According to harmonic transition-state theory on rev-vdW-DF2, the reaction Ru(cymene)(tmm)* → Ru(cymene)* + tmm* on Ru(0001) precovered with 10.1 H per nm² (1.59 nm² cell, cymene: p-cymene, tmm: trimethylenemethane) (remark: this method missed its lab check on clean surfaces' barriers; the search may have missed a lower arrangement of the layer; the path may rise further; any barrier to entering the layer is left out; only an estimate, as no saddle converged; may be too fast, as any rise to the separated fragments isn't counted) has a log₁₀ of the reaction probability per gas-surface collision at 300 °C, without blocking by the layer of 0.0. According to harmonic transition-state theory on r2SCAN+rVV10//rev-vdW-DF2, the reaction Ti(CH3CH(CH3)O)4* → Ti(CH3CH(CH3)O)3* + CH3CH(CH3)O* on Si-terminated C54-TiSi2(111) precovered with 17.6 Ti per nm² (surface cell area 1.82 nm²) (remark: the same calculation in rev-vdW-DF2 missed its lab check on clean surfaces' barriers; may include the slab's own magnetism; only an estimate, as no saddle converged; may be too fast, as any rise to the separated fragments isn't counted) has a common logarithm of the reaction probability per molecule striking the surface from the gas at 300 °C of 0.0. According to harmonic transition-state theory on optB88-vdW//rev-vdW-DF2, the reaction Si3H8* → SiH3SiH2SiH2* + H* on Si-terminated tetragonal MoSi2(112) precovered with 16.9 Si per nm² (1.24 nm² cell) (remark: the same calculation in rev-vdW-DF2 missed its lab check on clean surfaces' barriers; the layer has a lower arrangement that the search missed; the surface itself rearranges; counts from the reactant's rearranged layer) has a common logarithm of the reaction probability per molecule striking the surface from the gas at 300 °C of -3.3. At the harmonic transition-state theory on optB88-vdW//rev-vdW-DF2 level, MoO2Br2(ads) → MoO2Br(ads) + Br(ads) on Mo(110) at a Br precoverage of 3.6 nm⁻² (surface cell area 1.12 nm²) (remark: the same calculation in rev-vdW-DF2 missed its lab check on clean surfaces' barriers; the saddle has no imaginary mode on a rigid slab; the layer rearranges into a higher form than its reference, and a lower one may exist; may be too fast, as any rise to the separated fragments isn't counted) shows a log₁₀ of the reaction probability per gas-surface collision at 300 °C, without blocking by the layer of 0.0. According to harmonic transition-state theory on rev-vdW-DF2, the reaction Rh(C2H4)2(Cp)* → Rh(cyclo[CCHCHCHCH])(C2H4)2* + H* on Rh(111) precovered with 3.8 NH per nm² (surface cell area 1.57 nm²) (remark: this method missed its lab check on clean surfaces' barriers; any barrier to entering the layer is left out; may be too fast, as any rise to the separated fragments isn't counted) has a log₁₀ of the reaction probability per gas-surface collision at 300 °C, without blocking by the layer of -1.0. According to harmonic transition-state theory on r2SCAN+rVV10//rev-vdW-DF2, the reaction Al(iPr-amd)Cl2* → Al(iPr-amd)Cl* + Cl* on Al/Co-terminated CoAl(110) (iPr-amd: N,N'-diisopropylacetamidinate) (remark: the same calculation in rev-vdW-DF2 missed its lab check on barriers; the slab's lower magnetic state isn't used) has a common logarithm of the reaction probability per molecule striking the surface from the gas at 300 °C of 0.0. At the harmonic transition-state theory on rev-vdW-DF2 level, the reaction Cu(hfac)(vtms)* → Cu(vtms)* + hfac* on Al-terminated θ-CuAl2(001) precovered with 21.9 Cu per nm² (1.83 nm² cell, hfac: hexafluoroacetylacetonate, vtms: vinyltrimethylsilane, SiC5H12) (remark: this method missed its lab check on clean surfaces' barriers; the saddle has no imaginary mode on a rigid slab; the surface itself rearranges; counts from the reactant's rearranged layer; the layer is metastable; may be too fast, as any rise to the separated fragments isn't counted) shows a common logarithm of the reaction probability per molecule striking the surface from the gas at 300 °C of 0.0. According to harmonic transition-state theory on rev-vdW-DF2, the reaction SiBrI3* → SiI3* + Br* on Si-terminated TiSi(210) (axes b < c < a) (remark: this method missed its lab check on barriers; it probably has a faster way to split; no saddle was found on the path) has a common logarithm of the reaction probability per molecule striking the surface from the gas at 300 °C of 0.0.